Computed values

r2SCAN+rVV10 gives Ba<sub>2</sub>CuP (No. 194) a volume of 36.6 Å³ per atom.
r2SCAN gives ScRh<sub>6</sub>SiAs<sub>3</sub> (No. 187) a volume of 14.9 Å³ per atom.
HSE06 gives Ca<sub>5</sub>Ni<sub>4</sub>V<sub>6</sub>O<sub>24</sub> (No. 98) a volume of 12.1 Å³ per atom.
r2SCAN+rVV10 predicts that Pt<sub>8</sub>Te (No. 164) has a volume of 18.2 Å³ per atom.
r2SCAN gives NiPd<sub>3</sub>AlGe<sub>3</sub> (No. 6) a volume of 15.2 Å³ per atom.
r2SCAN predicts that La3InHf5Se3S10 (C2/m) has a volume of 24.3 Å³ per atom.
r2SCAN+U gives CmTi<sub>2</sub>O<sub>6</sub> (No. 12) a volume of 12.5 Å³ per atom.
HSE06 predicts that Zn<sub>3</sub>Te<sub>2</sub>Se (No. 119) has a volume of 27.0 Å³ per atom.
r2SCAN gives ThGeSe (I4/mmm) a volume of 24.2 Å³ per atom.
r2SCAN gives SrV<sub>2</sub>O<sub>4</sub> (No. 59) a volume of 12.7 Å³ per atom.
r2SCAN+rVV10 predicts that Y2RuTe2 (P-3m1) has a volume of 28.0 Å³ per atom.
r2SCAN+rVV10 gives ordered OsAsTe<sub>0.5</sub>Se<sub>0.5</sub> (No. 4) a volume of 19.0 Å³ per atom.
r2SCAN gives Ag2ZnGeSe2S2 (C2) a volume of 23.1 Å³ per atom.
HSE06 predicts that t-LiFeO<sub>2</sub> (No. 33) has a volume of 11.1 Å³ per atom.
r2SCAN gives Cs<sub>9</sub>Pd<sub>5</sub>C<sub>5</sub> (No. 148) a volume of 30.4 Å³ per atom.
r2SCAN predicts that Sr4Ru7Sb8 (Pmma) has a volume of 23.6 Å³ per atom.